First-principles data

PBEsol on HSE06 geometries gives C incorporated on the Al sublattice ($\mathrm{C_{Al}}$) in w-AlN (charge state -2, total spin 1/2, point group approx. Cs) (remark: this charge is never the stable one) a net spin on all the Al atoms of 0.12 electrons, a net spin on all the C atoms of 0.64 electrons and a net spin on all the N atoms of 0.25 electrons.